Calculated properties

Within r2SCAN+rVV10, scheelite-type silver pertechnetate is found to have a shear elastic modulus of 17 GPa and a Young modulus of 47 GPa.